Simulation summary

amorphous In-Ga-Zn-O (In:Ga:Zn = 2:3:1), In atom (bonded to 5 O; 2.59 Å from the defect) at interstitial H (charge -1; as a hydroxyl; nearest metals In at 2.6 Å, Ga at 2.6 Å, In at 2.7 Å, Ga at 2.8 Å and In at 2.8 Å) by r2SCAN (remark: such values missed their lab check, which had only other elements; a learned potential made the glass; metals trap two of the electrons, and in HSE06 such forms are almost never as stable as charge +1; includes a lasting rearrangement of the glass) => ¹¹⁵In quadrupolar coupling constant C_Q 381 MHz, electric field gradient asymmetry parameter 0.19
amorphous Ta2O5, reaction Ta-O + CH3OH → Ta-OCH3 + H-O of one molecule with one Ta-O bond, at one 2.11 Å bond picked as typical, with the attacked Ta bonded to 6 O, and the leaving O to 3 Ta at angles of 104° and 127° to the bond by transition-state theory on r2SCAN+rVV10 (remark: not checked against measurements; a learned potential made the glass; other bonds change too; may be several orders of magnitude too high; the search is unsure in glasses with a metal; the attacked bond doesn't fully break; includes a lasting rearrangement of the glass; no tunnelling or back reaction) => log10 of the number of reactions per bond per second at 25 °C when equilibrated with the gas at 1 bar -31.7